Mg3P2 (Ia-3), Ge on P's site by the study of a defect in HSE06 (with r2SCAN+rVV10's lattice and size correction) => depth of the defect donor level from the conduction band edge (HSE06 hybrid functional) 1.72 eV, HSE06 acceptor ionisation energy of the defect, measured from the top of the valence band 1.07 eV, deepest defect level from the nearest band edge (HSE06) 1.07 eV
Zr₂CoAs (100) (No. 11) by r²SCAN => WF 3.86 eV
K₂MgNiF₆ (No. 225) by r2SCAN+U => average volume per atom 12.8 Å³/atom
hafnium monochloride (HfCl) (No. 166), (0001)-oriented surface by r2SCAN+D4 => surface energy γ 0.10 J m⁻²
YCo₂In (No. 51) by r²SCAN => calculated energy gap 0.00 eV
Y₂ZrCo₂ (013) (No. 71) by r²SCAN => WF 3.40 eV
V2Cu3Sb4 (P63/mmc) by r²SCAN => shear modulus μ 54 GPa, E-modulus 136 GPa
Hf6Co7Al16 (Fm-3m) by r2SCAN+rVV10 => magnetization M 0.22 μB per atom
Sc₅W₂C₇ (No. 65) by r2SCAN+rVV10 => bulk modulus K 187 GPa
BaTiN₂ (No. 129) by the study of doping limits (r2SCAN, against HSE06's band edges) => CBM energy minus n-type Fermi-level pinning energy -1.03 eV, Fermi-level limit for hole doping, measured upward from the top of the valence band 0.39 eV
antiperovskite La3AlN (Pm-3m) by a learned potential, quasi-harmonic to first order, on a structure that the potential relaxed and DFT didn't => coefficient of linear thermal expansion parallel to c at 300 K (machine learning force field) 6.4 ppm/°C
strontium gallium tantalate (Sr₂GaTaO₆) (No. 87) by HSE06 with spin-orbit coupling where it matters, at 300 K => m*_DOS,e (HSE06) 1.60 m₀
CaCu₅ (No. 191) by r²SCAN => equilibrium crystal shape (ECS) elongation 1.13, Wulff shape flatness 1, relative area of the most exposed facet family in the Wulff construction 35 %, Wulff-shape surface energy Σγ_hkl A_hkl/ΣA_hkl 1.33 J m⁻², formation energy E_f of 5 nm NPs 0.037 eV atom⁻¹, equilibrium crystal shape (ECS) sphericity Ψ 0.96
Zr₃Tc₂Ag (No. 123) by r2SCAN+rVV10 => bulk modulus K 147 GPa
Zr5TaSi4 (P4/m), (111) surface by r²SCAN => surface energy γ 2.23 J m⁻²
Ag₂ZnGeSeS₃ (No. 8) by r2SCAN+rVV10 => effective electron mass mn* in the direction of lowest mass 0.15 m₀, heaviest principal electron mass 0.22 m₀, energy separation to the next conduction band at the CBM 1.95 eV, minimum energy separation to the next conduction band for states near the CBM 1.84 eV, absolute CBM offset between spin channels 0.00 eV, smallest principal effective mass of holes 0.37 m₀